First-principles data

We ran DFT (r2SCAN) on vacancy-mediated migration of Si in Ni2Al3 (#164) (substitutional on the Al site, paired with V_Al) and found that its q_Bader(Si) at the transition state is 0.44 e, its magnetic moment of Si at the transition state is 0 Bohr magnetons, its relaxation volume ΔV_rel at the transition state is -4.0 Å3 and its d_min(Si-Ni) at the TS is 2.13 Å.
When a Ga atom (bonded to 4 O; 3.39 Å from the defect) at interstitial H (charge -1; as H on metal; nearest metals Zn at 1.7 Å, In at 2.0 Å, In at 2.8 Å, Zn at 3.1 Å and Ga at 3.4 Å) in amorphous In-Ga-Zn-O (In:Ga:Zn = 1:1:2) is calculated with LAK on r2SCAN geometries (remark: such values missed their lab check; a learned potential made the glass; usually not the lowest form at this charge; the sign means little, as η is near 1), the ⁷¹Ga NMR quadrupolar coupling parameter C_Q is 10.4 MHz.
We ran rev-vdW-DF2 on the reaction MoCp2Cl2* → MoCp2Cl* + Cl* on Mo(110) precovered with 11.4 H per nm² (cell cross-section 1.75 nm^2) (remark: this method missed its lab check on clean surfaces' barriers; any barrier to entering the layer is left out) and found that its apparent activation energy relative to the gas-phase reactant is -2.29 eV.
We ran r2SCAN+rVV10 on (Y, Mo) co-doped anatase TiO2 (2 Y_Ti + 1 Mo_Ti in 16 f.u.) (most stable arrangement identified, P1 cell fully relaxed at 0 GPa, ideal anatase axis convention with a ≤ b) (remark: not checked against measurements) and found that its lattice parameter a is 3.781 Å, its cell parameter along the b axis is 3.837 Å, its length of lattice vector c is 10.020 Å, its formula-unit volume is 36.35 Å3 and its maximum lattice angle deviation from 90° is 0.2 deg.
We ran rev-vdW-DF2//r2SCAN+rVV10 on the reaction GaCH3(g) + H* → GaH(CH3)* (insertion in a surface bond) at a surface N atom on InN(000-1) with adsorbed H (H on 3 of every 4 surface atoms, 1.30 nm² slab cell) (remark: not checked against measurements) and found that its energy barrier measured from the adsorbed state is 1.24 eV, its energy of the transition state above the separated reactants is -0.16 eV and its Ea,rev is 0.93 eV.
We ran ωB97M-V/SMD//B3LYP-D4 on the second intermediate along the aqueous H2O2 oxidation pathway of the Ge-Si bond in Ge(SiH3)(OH)2-SiH3, a model cluster for SiGe (6 further explicit waters, etchant at 1 mol/L, multistep oxidation; at this point: with the bond whole) and found that its Wiberg bond index (WBI) for the Ge-Si bond to the departing group is 0.34, its IAO atomic charge at the Ge centre is 0.50 e and its IAO partial charge of the leaving silicon atom is 0.86 e.
We ran DD-r2SCAN on the complex formed by substitutional La on the Hf site and substitutional Zr on the Hf site in monoclinic hafnium oxide (#14) (net magnetization 1 μB (q = 0), 0 μB (q = -1)) (remark: such values missed their lab check) and found that its vertical emission energy for radiative capture of an electron by the defect in charge state 0 is 3.75 eV.
When the reaction Zr(MeCp)(CH3)* → Zr(CH3)* + (MeCp)* on Si-terminated ZrSi2(021) (axes c < a < b) is calculated with harmonic transition-state theory on r2SCAN+rVV10//rev-vdW-DF2 (remark: the same calculation in rev-vdW-DF2 missed its lab check on barriers; no saddle was found on the path), the log₁₀ of the forward rate constant kf (s⁻¹) at 200 °C is -5.2, the log₁₀ of the forward rate constant kf (s⁻¹) at 300 °C is -1.6, the log₁₀ of the forward rate constant kf (s⁻¹) at 400 °C is 1.0 and the log10 of the backward rate constant in site⁻¹ s⁻¹ at 300 °C and unit coverages is 6.8.
When an O atom (bonded to 3 In; 3.14 Å from the defect) at an O vacancy (charge +2; the missing O was bonded to 3 In and 1 Ga; nearest metals In at 2.4 Å, In at 2.5 Å, Ga at 2.7 Å, In at 2.7 Å and Ga at 3.2 Å) in In-Ga-O in the amorphous phase (In:Ga at. ratio 1:1) is calculated with HSE06 on r2SCAN geometries (remark: such values missed their lab check; a learned potential made the glass; the structure isn't a minimum in HSE06), the ¹⁷O quadrupolar coupling constant C_Q is 5.49 MHz.
We ran HSE06 on r2SCAN+rVV10 geometries on rock-salt GaN co-doped with 16.7 at.% Mg and 16.7 at.% Sn (cation basis) (fully relaxed, single Ga32Mg8Sn8N48 SQS) (remark: the same calculation in r2SCAN+rVV10 missed its lab check) and found that its ΔE relative to wurtzite is 621.0 meV per formula unit.
We ran DFT (r2SCAN) on gallium oxide (#167) (α-Al2O3 structure type, tensile axis ∥ [0001], other σij = 0) and found that its lowest vibrational frequency of a small supercell strained 10% in tension (rigid translations removed, imaginary shown as negative) is 3.18 THz.
When substitutional Ag on the Si site in beta-silicon nitride (#176) (charge -2, spin 1/2, about Cs symmetry, nucleus: N with 2 Si at 1.63 to 1.64 Å and 1 Ag at 2.09 Å, 2.09 Å from the atom with the most spin, mean of 2 alike) is calculated with hybrid DFT (HSE06), the isotropic ¹⁴N hfcc is 3.54 MHz, the ¹⁴N dipolar HFCC A_dip (A∥ = A_iso + 2A_dip) is 2.34 MHz, the ¹⁴N nuclear quadrupole coupling constant is -0.90 MHz, the η_EFG is 0.79, the Voronoi atomic spin population ρ is 0.042 electrons and the l = 0 projected spin population in the atom's PAW sphere is 0.002 electrons.
When the band of the Ga-O stretch of OH bonded to Ga (one mode per cell) at the reacting site after the step O-SiH2(NHtBu)* + H2O → O-SiH2(OH)* + tBuNH2 (earlier: SiH2(NHtBu)2 binds at O-H and loses NHtBu as tBuNH2) on amorphous InGaZnO4 with 6.9 OH per nm² (1.2 nm² cell) is calculated with rev-vdW-DF2 (remark: such values missed their lab check in r2SCAN+rVV10; one small patch, and a learned potential made the glass; the product may have lower forms), the harmonic vibrational wavenumber ν̃ is 593 cm-1.
When the complex formed by H at an interstitial site and H at an interstitial site in cubic yttrium oxide (#206) (charge -1, spin 1/2, about C3 symmetry, nucleus: Y with 6 O at 2.25 to 2.34 Å, 4.44 Å from the atom with the most spin, mean of 3 alike) is calculated with PBEsol on HSE06 geometries (remark: this charge is never the stable one), the Voronoi atomic spin population ρ is 0.002 electrons.
When an O atom (bonded to 1 Ga and 3 Zn at 1.87 to 2.15 Å) in amorphous In-Ga-Zn-O (In:Ga:Zn = 1:3:2) (pristine, quenched model 6) is calculated with DFT (r2SCAN) (remark: such values missed their lab check; a learned potential made the glass), the ¹⁷O quadrupolar coupling constant C_Q is 2.61 MHz and the quadrupolar asymmetry is 0.84.
When an individual V atom on the (100) surface of Cu is calculated with r2SCAN+rVV10, the shortest distance to an Cu atom at the transition state of the lowest-barrier hop is 2.41 Å, the saddle-point height over the outermost atom of the clean surface, lowest-energy hopping path is 1.91 Å, the net atomic charge from Bader analysis at the saddle of the easiest hop is 0.66 e and the adatom spin moment magnitude (Hirshfeld) at the lowest-barrier hopping saddle point is 3.36 Bohr magnetons.
We ran transition-state theory on r2SCAN+rVV10 on the reaction N-AlMe(OiPr)* + NH2 → N-Al(NH2)(OiPr)* + Me (ligand's substitution by a radical; following N-H* + AlMe2(OiPr) → N-AlMe(OiPr)* + CH4; the grafted Al is bonded to one N and one NH2 of the surface) on AlN(10-10) surface terminated by one NH2 per top-layer Al and one H per top-layer N (periodic surface cell, 0.93 nm²) (remark: not checked against measurements) and found that its log10 k (s⁻¹) for barrier crossing from the adsorbed state, 300 °C is 1.5 and its log10 k (s⁻¹) for barrier crossing from the adsorbed state, 400 °C is 3.1.
We ran r2SCAN+rVV10 on the reaction OH* + H2S → SH* + H2O (surface group's replacement) on OH-covered bixbyite In2O3(111), bridging OH site density 3.4 per nm² (periodic surface cell, 1.78 nm²) (remark: the product isn't quite the equation's) and found that its In-S bond length of the newly formed bond in the product is 2.73 Å.
We ran PBE0-D3(BJ)//ωB97X-D3(BJ) on the gas-phase dissociation LaEt2(NH2) → LaEt2 + NH2 (remark: not checked against measurements) and found that its D_0 is 3.94 eV.
We ran r2SCAN-D4/SMD//B3LYP-D4 on the aqueous cleavage of the Si-O bond of SiF-O at a corner of the prism Si6O9, on the edge between its two triangles, whose other corners bear H (a cluster model of SiO2) by HF2⁻ (with 3 extra explicit water molecules and 1 M etchant, via an associative route) (remark: this method missed its lab check; in ωB97M-V/SMD it lies below a neighboring minimum, so is no barrier from that side) and found that its G_rel of the 3rd TS (H transfer, T = 25 °C, zero at separated reactants) is -1.6 kJ/mol.
When atomic I adsorbed on Si-terminated MnP-type RhSi(011) (axes b < a < c) precovered with 4.4 CH2CHCH2 per nm² (cell cross-section 1.58 nm^2) is calculated with optB88-vdW//rev-vdW-DF2 (remark: the same calculation in rev-vdW-DF2 missed its lab check on clean surfaces), the adsorption energy (negative values indicate binding) is -1.99 eV and the ΔΔE_ads vs. clean surface (positive = weaker binding) is 0.56 eV.
When an In atom (bonded to 5 O at 2.00 to 2.18 Å) (the lower in coupling of 2 such) in In-Ga-O in the amorphous phase (In:Ga at. ratio 2:1) (pristine, quenched model 8) is calculated with DFT (r2SCAN) (remark: such values missed their lab check, which had only other elements; a learned potential made the glass), the quadrupole coupling constant C_Q of ¹¹⁵In is 140 MHz and the quadrupolar asymmetry is 0.62.
We ran HSE06 on r2SCAN geometries on an O atom (bonded to 3 In and 1 Zn; 2.79 Å from the defect) at an O vacancy holding one H (charge +1; as H on metal; the missing O was bonded to 4 In; nearest metals In at 2.0 Å, In at 2.5 Å, In at 2.6 Å, In at 3.4 Å and In at 4.2 Å) in amorphous In-Ga-Zn oxide (In:Ga:Zn = 10:1:1) (remark: such values missed their lab check; a learned potential made the glass) and found that its ¹⁷O quadrupolar coupling constant C_Q is 2.73 MHz.
When Si-F cleavage by OH⁻(aq) in Si(OH)3-F (4 additional explicit waters, etchant concentration 1 mol/L, associative mechanism, alternative to the lowest-energy path located) is calculated with LC-ωPBE-D3(BJ)/SMD//B3LYP-D4 (remark: this method missed its lab check), the Gibbs energy of activation at 25 °C taken as the largest increase from the reactants or any preceding minimum is 53.0 kJ/mol.
We ran r2SCAN+rVV10//rev-vdW-DF2 on the reaction 4 Cu(s) + Cu(hfac)2(g) → 5 CuF2(s) + 8 C(s) + 2 CO2(g) + 2 HF(g) (hfac: hexafluoroacetylacetonate) (remark: this method missed its lab check, putting depositions too far uphill) and found that its E_elec(products) − E_elec(reactants) is -7.94 eV, its reaction free energy at 200 °C with each gas at 1 bar is -9.89 eV, its reaction free energy at 300 °C with each gas at 1 bar is -10.25 eV and its reaction free energy at 400 °C with each gas at 1 bar is -10.61 eV.
When an As dangling bond (backed by three Ga) with added F near the interface of HfO2 on GaAs(110) (0.9 Å into the GaAs from interface 1, the upper (110) face of GaAs against HfO2) is calculated with HISS (remark: one site in one model; the site was built around H, so may be tight; a lower structure may be missing; the passivant doesn't stay bonded at the defect; the defect moves or rebonds away from this site; not checked against measurements), the ΔE_rxn for passivation at EF = (EC + EV)/2 of GaAs (molecular F2 reservoir, negative = exothermic) is -4.16 eV and the passivation ΔE (exothermic negative) for reaction with HF giving off 1/2 H2, Fermi level at gap center of GaAs is -1.12 eV.
We ran DFT (r2SCAN) on an H atom (neighbours Ga at 1.62 Å (which has 4 O), Zn at 2.05 Å (4 O); nearest O at 2.63 and 2.72 Å) at an O vacancy holding two H (charge 0; as two H on metals; the missing O was bonded to 2 Ga and 1 Zn; nearest metals Ga at 1.7 Å, Zn at 2.6 Å, Ga at 2.6 Å, Ga at 3.1 Å and Ga at 3.1 Å) in amorphous In-Ga-Zn-O (In:Ga:Zn = 1:2:1) (remark: such values missed their lab check, which had only other elements; a learned potential made the glass; includes a lasting rearrangement of the glass) and found that its nuclear quadrupole coupling constant C_Q of ²H is 0.057 MHz and its quadrupolar asymmetry is 0.29.
When Al at an interstitial site in ordered GeSe0.25S0.75 (#2) (atomically ordered alloy) is calculated with r2SCAN+rVV10 with HSE06 band edges (remark: a lower state may be missing; a charge may not be stable; unreliable, as a larger cell changes the relaxation energy greatly), the lattice reorganization energy λ (e⁻ capture, initial q = +2) is 0.57 eV.
We ran r2SCAN+rVV10 on a tetragonal P4mm PbZr0.5Ti0.5O3(001) ferroelectric capacitor with Pd(001) electrodes under short-circuit boundary conditions (16 cation planes thick, ending in (Zr,Ti)O2 below and PbO above, ordered alloy, fcc Pd strained to fit the film, single domain, at the top electrode) (remark: this method missed its lab check; sensitive to the k-mesh; sensitive to spin; an interface reacted; includes any change in the interface's bonding) and found that its change in electron Schottky barrier height on polarization reversal (P away from minus toward the electrode) is -0.29 eV and its effective screening length λ_eff is -0.016 Å.
When the W(C2H5)Cl4* + H* → WCl4* + C2H6* step on the (110) surface of W is calculated with harmonic transition-state theory on rev-vdW-DF2 (remark: this method missed its lab check on barriers; only an estimate, as no saddle converged), the log10(kf/s⁻¹) at 200 °C, per site at unit coverages is -2.2, the log10(kf/s⁻¹) at 300 °C, per site at unit coverages is 0.5, the log10(kf/s⁻¹) at 400 °C, per site at unit coverages is 2.4 and the log10 of the backward rate constant in site⁻¹ s⁻¹ at 300 °C and unit coverages is 0.3.
When CH3CH2O adsorbed on Ru(0001) precovered with 1.3 cod per nm² (1.59 nm² cell, cod: 1,5-cyclooctadiene) is calculated with rev-vdW-DF2 (remark: this method missed its lab check on clean surfaces; the clean surface's cell may differ in width), the ΔΔE_ads vs. clean surface (positive = weaker binding) is 0.18 eV.
When one H2 molecule in silicon-rich hydrogenated amorphous silicon nitride (SiN:H) with 13% H (modelled as Si52N56H16) (at one cell's bottleneck, in a ring of 7 Si and 6 N atoms, centred 1.87 Å from the nearest atom of the undisturbed glass, closest contact H to Si 1.97 Å) is calculated with r2SCAN on r2SCAN+rVV10 geometries (remark: not checked against measurements; the glass is a bond-switching model), the permeation barrier (highest point on the lowest-barrier path through the glass, relative to the free gas) is 1.69 eV and the migration energy Em (deepest site to the peak of the lowest-barrier path across the glass) is 1.56 eV.